DFT results

[r²SCAN+rVV10] CGaMnMo (space group P-3m1) (remark: doubtful: it includes the strain energy of another functional's geometry): formation energy from the elements = -0.20 eV atom⁻¹
[WC] BaIn2PdPt (space group P4/nmm), (100) face, 7.1 Å thick (remark: doubtful: the cells may differ in a second way, such as a distortion that only some of them made, so their differences needn't come from the stated change): WF = 3.23 eV
[r²SCAN+rVV10] CoRu2Sc3 (space group P4/mmm): average DOS within approximately ±0.2 eV of the Fermi level = 0.567 states/eV per atom
[MS0] I6MnRb2 (space group Fm-3m): maximum site-projected spin moment = 3.319 Bohr magnetons
[r²SCAN+SOC] Al4Cu3Ir4Mo (space group C2): calculated band-gap energy = 0.00 eV
[mTASK] SrNiTeO6 (space group P312), neutral O vacancy, 27-atom cell (remark: doubtful): calculated widest gap in the density of states around EF = 0.856 eV
[rMS-RPBEl] I2Mg2Se (space group R-3m), ultrathin sheet, layer count 1: electron affinity χ = 3.00 eV
[r2SCAN] Pd6Au5In (space group Immm), (001) surface, 6.2 Å film (remark: doubtful: the k-mesh, or the interpolation on it, may be too coarse): WF = 5.11 eV
[r2SCAN] CuIn4Pt2 (space group R-3m): a-axis lattice constant = 4.312 Å, c = 27.12 Å
[PET-OMAD-S (machine-learned potential)] Ag2Au7In2 (space group C2/m), (110) face, 6.2 Å thick (remark: doubtful: the cells may differ in a second way, such as a distortion that only some of them made, so their differences needn't come from the stated change): γ_surf = 0.98 J m-2
[r2SCAN] hexagonal WSi2 (space group P6222), As substituting for Si, 16.7% As: a-axis lattice constant = 4.618 Å, c = 6.737 Å, ⟨dNN⟩ (dopant site, 10-fold coordination) = 2.661 Å, atomic volume change ΔΩ/Ω0 = 3.637 %
[PBEsol] ScYAsBi (space group R3m): mean atomic volume = 24.8 A^3/atom
[r2SCAN] Ag7Ga2Mg3 (space group I4/mmm), neutral Mg vacancy (V_Mg) (12-fold site), periodic cell with 24 atoms: average DOS within approximately ±0.4 eV of the Fermi level = 0.276 states/eV per atom
[SevenNet-0 (machine-learned potential)] Ru2Co3Al5 (space group P4/mmm), neutral Ru-on-Co antisite (14-fold site), 40-atom cell, from the pure elements: defect formation energy = 0.05 eV
[PBEsol] CrFe3Nb2 (space group R-3m), Sb substituting for Cr (Sb_Cr), site fraction 1/4: a-axis lattice constant = 4.837 Å, c = 11.56 Å, ⟨dNN⟩ (dopant site, 6-fold coordination) = 2.514 Å, atomic volume change ΔΩ/Ω0 = 3.500 %
[MS0] Bi3InTe6 (space group Cm), Zr substituting for Bi (Zr_Bi) (site 3 of 3), site fraction 1/9 (remark: doubtful: it includes the strain energy of another functional's geometry): ΔE_sub = -1.39 eV
[r2SCAN] Ag6Mg8Sn (space group R-3), (0001) face, 11.2 Å thick: γ_surf = 0.81 J m-2
[PBEsol] ScPdSi (space group P-6m2): frequency of the lowest Γ-point optical mode (negative values denote imaginary frequencies) = 108.8 cm-1
[HSE06] Ba4Sr4Ca5 (space group I4/m), (101) surface, 5.5 Å film: calculated band-gap energy = 0.00 eV
[BEEF-vdW] AlC3MoNb2 (space group Cm): average DOS within approximately ±0.4 eV of the Fermi level = 0.373 states/eV per atom
[PET-OMat-S (machine-learned potential)] CoCuFeSn2 (space group Pmma): Debye temperature from elastic wave velocities = 340.9 K
[HSE06] NbW3SSe7 (space group Pm), neutral W vacancy (site 3 of 3), 24-atom cell, from the pure elements (remark: doubtful: it includes the strain energy of another functional's geometry): defect formation energy = 5.07 eV
[HSE06] Ti3InAl2 (space group P4/mmm), (110) surface, 8.1 Å film: average DOS within approximately ±0.2 eV of the Fermi level = 0.723 states/eV per atom
[HSE06] AuIr2La3Mg3 (space group P-62m): calculated band-gap energy = 0.00 eV